First-principles data

Q: What does r2SCAN give for LaAl$_2$ [Imma]?
A: The mean interband ε2 from 800 to 2500 nm is 35.

Q: What does r2SCAN give for RhIn$_8$Bi$_2$ [Cm]?
A: The nearest neighbours (Rh–In) is 2.76 Å, the nearest neighbours (In–In) is 2.86 Å and the nearest neighbours (In–Bi) is 3.10 Å.

Task: estimate the r2SCAN result for Mg$_3$Zr$_2$Ga$_3$ [Pmmm].
Answer: resistivity times mean free path along worst axis 25.6 ×10⁻¹⁶ Ω m²

Task: estimate the r²SCAN+U result for MgV$_4$O$_4$(PO$_4$)$_4$ [P-1].
Answer: nearest neighbours (P–O) 1.52 Å, nearest neighbours (V–O) 1.73 Å and nearest neighbours (Mg–O) 2.02 Å

Q: What does r2SCAN give for MgPd5Al2 [Pbam]?
A: The nearest neighbours (Mg–Pd) is 2.58 Å and the nearest neighbours (Pd–Al) is 2.59 Å.

Q: What does r2SCAN give for Ba2AsF7 [C2/c]?
A: The electrons per atom (filled shells, Ba 5p) is 5.9, the band centre from the valence band top (filled shells, Ba 5p) is -9.67 eV, the electrons per atom (filled shells, As 4s) is 1.6, the band centre from the valence band top (filled shells, As 4s) is -6.52 eV, the electrons per atom (filled shells, As 4p) is 1.3 and the band centre from the valence band top (filled shells, As 4p) is -4.33 eV.

Q: What does r2SCAN give for Sc$_4$Co$_2$CuZn [R-3m]?
A: The interband ε2 (0.5 eV) is 36, the interband ε2 (0.75 eV) is 23, the interband ε2 (1 eV) is 17, the interband ε2 (1.25 eV) is 14, the interband ε2 (1.5 eV) is 10 and the interband ε2 (2 eV) is 17.

Task: estimate the r2SCAN result for La$_2$Co$_2$Ge$_2$C [C2/m].
Answer: states at the Fermi level 0.48 per eV per atom

Q: What does r²SCAN+rVV10 shifted to the HSE06 gap give for Pb$_3$(XeF$_2$)$_{11}$(PF$_6$)$_6$ [C2/m]?
A: The refractive index at 589 nm (nearly perpendicular to the ab plane) is 1.62, the refractive index at 589 nm (at 3° from a) is 1.67 and the refractive index at 589 nm (along b) is 1.69.

Q: What does r2SCAN give for V3C [Cmcm]?
A: The field gradient Vzz (C) is 1.09 ×10²¹ V/m² and the field gradient's asymmetry (C) is 0.02.

Q: What does r²SCAN + spin-orbit coupling give for K2Zn3SiAs4 [C222]?
A: The valence spin splitting is 23 meV, the conduction spin splitting is 0.00 meV and the conduction spin splitting coefficient α is 0.07 eV Å.

Q: What does r²SCAN+U give for CsLiMoF$_6$ [C2]?
A: The nearest neighbours (Mo–F) is 1.94 Å, the nearest neighbours (Li–F) is 1.98 Å and the nearest neighbours (Cs–F) is 2.94 Å.

Q: What does r²SCAN + spin-orbit coupling give for CsKCaCl$_4$ [I4mm]?
A: The valence spin splitting is 0.00 meV and the conduction spin splitting is 0.00 meV.

Q: What does r²SCAN+rVV10 give for NiGe$_4$ [P4/mmm]?
A: The resistivity times mean free path along worst axis is 10.3 ×10⁻¹⁶ Ω m².

Task: estimate the r2SCAN result for Bi$_{12}$O$_{16}$(AsO$_4$) [I23].
Answer: mean Bader charge (Bi) 1.84 e, mean Bader charge (As) 2.75 e and mean Bader charge (O) -1.24 e

Task: estimate the r²SCAN+U+rVV10 result for KMgVBr$_6$ [C2/c].
Answer: energy above hull 27 meV/atom and density 3.56 g/cm³

Task: estimate the r²SCAN+rVV10 result for Y$_5$Bi$_3$ [P6$_3$/mcm].
Answer: net moment 0.16 μB per atom

Q: What does r²SCAN+rVV10 give for CsBaNbS$_4$ [P2$_1$/m]?
A: The electron density of states mass is 2.2 m_e, the effective density of conduction states at 300 K is 8.4e+19 per cm³, the distance to the next conduction band is 0.15 eV, the hole mass is 1.8 m_e, the hole density of states mass is 3.7 m_e and the effective density of valence states at 300 K is 1.8e+20 per cm³.

Task: estimate the r²SCAN+rVV10 result for ordered In$_{0.5}$Al$_{0.5}$Sb [P-4m2].
Answer: shear modulus 26.8 GPa, Young's modulus 68.5 GPa, Poisson ratio 0.28, density 5.04 g/cm³, hydrostatic bulk modulus 51.6 GPa and universal anisotropy index 0.52

Q: What does r2SCAN give for VPd8Cu2 [C2/m]?
A: The mean Bader basin volume (V) is 9.8 Å³, the mean Bader basin volume (Pd) is 15.4 Å³ and the mean Bader basin volume (Cu) is 11.4 Å³.

Q: What does r²SCAN+rVV10 give for Ba$_3$Au$_2$As$_4$ [C2/m]?
A: The elastic constant (C46) is 0.4 GPa.

Q: What does r²SCAN+rVV10 give for Ba3OTe2 [Pnma]?
A: The energy of formation is -2.34 eV per atom.

Q: What does r²SCAN+rVV10 give for FrCl [Pm-3m]?
A: The mean electron mass is 0.30 electron masses.

Q: What does r2SCAN give for YRuRhB$_2$ [I-4m2]?
A: The electrons per atom (filled shells, B 2p) is 2.4 and the band centre from the Fermi level (filled shells, B 2p) is -3.65 eV.